Calculated properties

Calculations on CdZn₂S₂Se (space group P3m1) with Stillinger-Weber (force field) yield an average volume per atom of 22.2 A^3/atom.